crystal	space group	case	theory	remark	result
fluorinated bixbyite In2O3(111), with 10.1 F per nm²	-	recoil ejection of F from the surface, outermost F coordinated to 1 In of the surface, kicked straight out along the normal, lateral cell area 1.78 nm², 0 K	DFT (r2SCAN)	-	length of its F-In bond to the surface (before the kick) 1.97 Å; Bader charge of the kicked F (before the kick) -0.73 e; mean Bader charge of the In bonded to it (before the kick) 2.05 e
reaction Al(Me-amd)I* → Al(Me-amd)* + I* on Al/Cu-terminated η2-CuAl(001) (axes b < c < a)	-	Me-amd: N,N'-dimethylacetamidinate	harmonic transition-state theory on rev-vdW-DF2	this method missed its lab check on barriers; the saddle has no imaginary mode on a rigid slab	log10 of the forward rate constant in s⁻¹ (200 °C) 6.6; log10 of the forward rate constant in s⁻¹ (300 °C) 7.7; log10 of the forward rate constant in s⁻¹ (400 °C) 8.4; log10 of the backward rate constant in s⁻¹ (300 °C, per site at unit coverages) 12.2
the reaction Ta(NH)I3* + H* → Ta(NH)I2* + HI* on N-terminated ε-TaN(10-11)	-	-	rev-vdW-DF2	this method puts whole depositions too far uphill; a pose with a barely broken bond is lower	reaction energy (each species adsorbed separately) 0.61 eV
C-type yttrium oxide	-	Zn_Y, Y site, CN = 6 (O), d_avg = 2.28 Å, M = 1 μB (q = -2), 0 μB (q = -3)	DD-r2SCAN	it has rearranged away from the named sites; one charge is never the lowest (negative U); the host also self-traps holes; such values missed their lab check	emission width at 0 K (hole capture at charge -3) 0.52 eV
arsenic at the Σ5 (310)[001] symmetric tilt grain boundary in fcc copper	-	areal solute density 1/0.81 nm⁻²	DFT (r2SCAN)	only its sign was checked against measurements	Rice-Wang change in the work of separation per solute atom (negative if embrittling) (solute at its most stable site on either fracture surface) -1.20 eV; change in the work of separation per area (solute at its most stable site on either fracture surface) -0.24 J/m²
RhCl3* + B* → RhCl2* + BCl* over Rh(111) at an B precoverage of 23.8 per nm²	-	slab cell with a surface area of 1.01 nm²	rev-vdW-DF2	this method missed its lab check on clean surfaces' barriers; the surface itself rearranges; the layer rearranges into a lower form than its reference; an adsorbed state may be short-lived; it may split as it lands; the layer has a lower arrangement that the search missed; the barrier may be too high, as the path starts above the reactants' lowest state	activation barrier from the separately adsorbed reactants 1.34 eV
Nb4N3	I4/mmm	K migration by the vacancy mechanism, on Nb's site, paired with a vacancy of Nb	PBEsol on r2SCAN geometries	the same calculation in r2SCAN missed its lab check	activation energy of diffusion at a fixed vacancy concentration 3.46 eV
orthorhombic dicobalt silicide (Co2Si)	Pnma	randomly distributed Co vacancies, defect site fraction 6.2/100 overall, 9% on Co sites, FM initial guess, static ions, mean over x, y and z, σ = σ_↑ + σ_↓	r2SCAN + Kubo-Greenwood on PBEsol geometries	may be somewhat high, as the method gives the perfect crystal a resistivity too; spin mixing could raise it; unreliable and perhaps mostly an artifact, as the method gives even the perfect crystal a sizable resistivity; the host has few or slow carriers, so it may be off severalfold; any ferromagnetism of this host is weak, and may not be real; this functional tends to overestimate metals' moments	residual resistivity 114 μΩ cm; residual resistivity per defect concentration 18 μΩ cm per % of sites
α-quartz SiO2	P3221	C on Si's site next to Ge on Si's site, net spin 1 μB at charge +1 and 0 μB at charge 0	HISS	this method missed its lab check	transition level above valence band (+1/0) 1.42 eV; transition level below conduction band (+1/0) 7.56 eV
hydroxyl-covered (0001) face of alpha-Al2O3 with 15.3 bridged OH groups/nm²	-	band of the Al-O stretch of OH bonded to two Al (5 modes per cell) at the reacting site before the step O-H* + O-HfCl3* → (O)2HfCl2* + HCl (earlier: HfCl4 binds at O-H and loses Cl as HCl), 1.4 nm² per periodic cell	r2SCAN+rVV10	such values missed their lab check in r2SCAN+rVV10; less sure, as it couples to atoms that were held	harmonic wavenumber of the band's lowest mode 671 cm-1; harmonic wavenumber of the band's highest mode 711 cm-1; harmonic wavenumber (as seen by a field normal to the surface) 703 cm-1; harmonic wavenumber (as seen by a field parallel to the surface) 697 cm-1
aqueous cleavage of the Si-C bond of SiF3-CH2SiH3 (a cluster model of SiC or SiCO) by OH⁻ with N(CH3)4⁺	-	associative mechanism, 3 additional explicit waters, preformed etchant complex at 1 mol/L	PBE0-D3(BJ)/SMD//B3LYP-D4	this method missed its lab check	Gibbs energy of the reactant complex relative to the separated reactants (25 °C) 24.7 kJ/mol; Gibbs energy of the intermediate relative to the separated reactants (adduct, 25 °C) -52.7 kJ/mol; Gibbs energy of the second transition state relative to the separated reactants (Si-O forms, Si-C breaks and H transfer, 25 °C) 82.1 kJ/mol; Gibbs energy of the product complex relative to the separated reactants (25 °C) -136.1 kJ/mol
CH2CNCH* → CH2CN* + CH* on Co/Si-terminated CoSi2(110)	-	-	harmonic transition-state theory on rev-vdW-DF2	this method missed its lab check on barriers	log10 of the forward rate constant in s⁻¹ (200 °C) 1.3; log10 of the forward rate constant in s⁻¹ (300 °C) 3.4; log10 of the forward rate constant in s⁻¹ (400 °C) 4.9; log10 of the backward rate constant in s⁻¹ (300 °C, per site at unit coverages) 3.2
monolayer of MoS2, then modified (added F: 2.9 per nm²)	-	recoil ejection of F from the surface, kick along the outward normal to the F atom, which has 1 F-Mo bond to the surface and is outermost, 1.40 nm² cell at 0 K, one trajectory after a recoil of 5.591 eV	r2SCAN molecular dynamics	-	greatest force pulling the F back 3.35 eV/Å; rise of the F at the greatest force 0.53 Å; angle of its flight from the normal (as the F comes clear) 27 degrees; kinetic energy of its lateral motion (as the F comes clear) 0.22 eV; kinetic energy of the slab (as the F comes clear) 0.53 eV; largest displacement in the slab (as the F comes clear) 0.47 Å
amorphous gallium-zinc oxide (1:5 Ga:Zn)	-	Ga atom (bonded to 4 O; 3.45 Å from the defect) at interstitial H (charge -1; as a hydroxyl; nearest metals Zn at 2.2 Å, Zn at 2.3 Å, Zn at 2.3 Å, Zn at 2.4 Å and Zn at 2.5 Å)	LAK on r2SCAN geometries	such values missed their lab check; a learned potential made the glass; it may ionize in a larger cell; metals trap two of the electrons, and in HSE06 such forms are almost never as stable as charge +1	quadrupole coupling C_Q of ⁷¹Ga -18.1 MHz
a 4-atom Nb cluster on Ta(110)	-	unreacted with the surface	RPBE	the same calculation in r2SCAN+rVV10 missed its lab check	energy of the heaped or upright form less the flat-lying form 1.97 eV
Os2Al3	I4/mmm	free-standing 0.75 nm diameter [100] nanowire, 10 atoms per repeat, as Al6Os4	RPBE on rescaled r2SCAN geometries	this method missed its lab check on elements' work functions	work function 4.21 eV
a single Ti adatom at a close-packed step of Ni(100)	-	-	RPBE	the same calculation in r2SCAN+rVV10 missed its lab check on metal adatoms	adsorption energy at the step's foot, from the free atom (negative if bound) -5.713 eV
monoclinic HfO2(001) between Ti3AlC(001) electrodes	-	O atom (bonded to 1 Si at 1.67 Å and 2 Hf at 2.13 to 2.24 Å; bonded to the added Si; 4.4 Å into the monoclinic HfO2(001) from the electrode's outer plane) at Si on Hf's site (2.9 Å into the monoclinic HfO2(001) from the electrode's outer plane) in a stack	r2SCAN ΔSCF	atoms' shifts narrowly missed their lab check; one small model of the interface; the stack's own moments are left out; the shift's zero is unsure by a few tenths of an eV	core-level O 1s binding-energy shift (relative to the mean line 3 to 5.5 Å from the metal in the monoclinic HfO2(001) without the defect) 0.90 eV
formation of cyclo[CH(Si)CHCHCHCH]* and H* from cyclo[CH(SiH)CHCHCHCH]* on the Ti5Si3(0001) facet with Si/Ti termination	-	-	RPBE//rev-vdW-DF2	not checked against measurements; the program warned about an electronic state	reaction energy (each species adsorbed separately) -0.83 eV
abstraction reaction AlH(CH3)2 + O → AlH(CH2)(CH3) + OH in the gas phase	-	-	r2SCAN-D4//ωB97X-D3(BJ)	the same calculation in ωB97M-V missed its lab check on activation energies; the saddle lies below the separated products	activation enthalpy at 298 K (from separated reactants, triplet path) -152.7 kJ/mol
cubic hafnium carbide (HfC)	Fm-3m	solute Ag atoms, chemical potentials bounded by the elemental phases or spontaneous vacancy formation, competing compounds not considered	DFT (r2SCAN)	not checked against measurements	equilibrium activation energy of diffusion as an interstitial, from its most stable site (Hf-rich) 7.09 eV; equilibrium activation energy of diffusion as an interstitial, from its most stable site (C-rich) 5.64 eV
O_i in a-In-Ga-Zn-O (In:Ga:Zn = 2:3:1)	-	site that relaxes to a peroxide ion in charge state 0, with one O bonded to Ga at 1.90 Å and In at 2.16 Å and the second O to Ga at 1.94 Å and Zn at 2.18 Å, E_F = E_CBM, μ referenced to ½O2	HSE06 (relaxed in HSE06)	a learned potential made the glass; not checked against measurements, and a related check on crystals missed; one site in one model	formation energy (charge 0) 0.93 eV
ZnTe	F-43m	Co on Zn's site, net spin 3 μB at charge 0 and 2 μB at charge -1	hybrid DFT (HSE06)	-	mass-weighted displacement ΔQ between the charge states (0/-1) 2.83 amu^½ Å; largest displacement of an atom between the charge states (0/-1) 0.14 Å
H-passivated Ge(100)-(2×1), each dimer atom bonded to one H	-	reaction Ge-H* + SiH2(NEt2)2 → Ge-SiH2(NEt2)* + HNEt2 (ligand exchange on a hydrogen-ended surface), in-plane supercell area 1.28 nm²	ωB97M-V//r2SCAN+rVV10	not checked against measurements; a lower path may exist	activation barrier (from the adsorbed state) 0.76 eV; transition-state energy (relative to the separated reactants) 0.00 eV; reverse barrier (from the adsorbed products) 0.40 eV; overall barrier (largest rise from any state to a later one, desorption included) 0.76 eV
Sr-Sn co-doped wurtzite AlN with 12.5% Sr and 12.5% Sn on the cation sites	-	σ = 0, Al36Sr6Sn6N48 SQS (one configuration), homogeneous P reversal, wurtzite → h-BN-like → inverted wurtzite	DFT (r2SCAN)	the same calculation in r2SCAN+rVV10 missed its lab check; real films switch at far lower fields	intrinsic coercive field from the path's steepest slope (forward) 41.5 MV/cm; intrinsic coercive field from the path's steepest slope (backward) 42.7 MV/cm
borophosphosilicate glass with three B and two P to 14 Si (modelled as Si28B6P4O75)	-	reaction P-O + HCl → P-Cl + H-O of one molecule with one P-O bond, at one 1.57 Å bond picked for a low transition state, with the attacked P bonded to 4 O, and the leaving O to 1 P and 1 Si at an angle of 151° to the bond	rev-vdW-DF2 on r2SCAN+rVV10 geometries	not checked against measurements; the glass is a bond-switching model	energy of the molecule beside the bond before it reacts (relative to the free gas and the empty glass) -0.43 eV
gaseous C2H	-	name: ethynyl radical	binary-encounter-Bethe (BEB) theory on G0W0 levels//ωB97X-D3(BJ)	not checked against measurements	total electron-impact ionization cross section at 12 eV 0.0312 Å²; total electron-impact ionization cross section at 15 eV 0.568 Å²; total electron-impact ionization cross section at 20 eV 1.48 Å²; total electron-impact ionization cross section at 30 eV 2.82 Å²; total electron-impact ionization cross section at 50 eV 3.90 Å²; total electron-impact ionization cross section at 70 eV 4.12 Å²
Zn4SeS3	P-43m	Br on Se's site, an ordered alloy, in the growth that favours it most, with chemical potentials relative to the elements of -1.57 eV for Br and -1.7 eV for Se	r2SCAN with HSE06 band edges + a hydrogenic model with r2SCAN's band mass	not checked against measurements	formation energy with Fermi level at valence band top (charge 0) 1.68 eV
amorphous HfO2 surface with OH at an areal density of 6.7 nm⁻²	-	surface O atom (bonded to 2 Hf, and to Si of the adsorbate; 1.3 Å below the adsorbate-free surface's top heavy atom) beside intact adsorbed SiMe2Cl2, surface coverage 0.84 nm⁻²	r2SCAN ΔSCF on r2SCAN+rVV10 geometries	its lab check passed, but had no case like this; one small patch, and a learned potential made the glass; at best metastable, as a reacted form is lower; a bond of the surface opens	core-level O 1s binding energy (from the vacuum level of the adsorbate-free surface, calibrated to one measured line) 535.74 eV; core-level O 1s binding-energy shift (relative to the substrate's own line) 1.39 eV; initial-state part of the O 1s shift (relative to the substrate's own line) 0.84 eV; final-state (screening) part of the O 1s shift (relative to the substrate's own line) 0.55 eV
amorphous In-Ga-Zn oxide (In:Ga:Zn = 1:3:2)	-	In atom (bonded to 6 O; 3.35 Å from the defect) at an O vacancy holding two H (charge 0; as two H on metals; the missing O was bonded to 2 Ga and 2 Zn; nearest metals Zn at 1.9 Å, Ga at 2.0 Å, Ga at 2.1 Å, Zn at 2.4 Å and Zn at 3.4 Å)	DFT (r2SCAN)	not checked against measurements; a learned potential made the glass; with the core hole its sign may differ	initial-state In 1s binding-energy shift (relative to its element's mean in the defect-free film) -0.16 eV; initial-state In 1s binding-energy shift (relative to the same atom without the defect) 0.20 eV
H-terminated Si(110) (apart from the reaction site)	-	gain peak (mostly the Si-H stretch of SiH3 bonded to Si; the lower in wavenumber of 2 such) in the infrared difference spectrum (after less before, reacting groups only, field normal to the surface, 20 cm-1 line width) of the step SiH3CH3(g) → SiH3* + CH3* (at two bonded surface atoms (bare Si and bare Si)), 1.3 nm² per periodic cell	r2SCAN+rVV10	the product may have lower forms	harmonic wavenumber 2186 cm-1
CH3CH(CH2)CH3 adsorbed on Al-terminated γ-TiAl(110) precovered with 4.4 Al(CH3) per nm²	-	slab cell with a surface area of 1.37 nm²	r2SCAN+rVV10//rev-vdW-DF2	the same calculation in rev-vdW-DF2 missed its lab check on clean surfaces; the slab's lower magnetic state isn't used	formation energy (against CH4(g) and H2(g)) 2.81 eV; change in adsorption energy from the clean surface (positive if weaker) 0.10 eV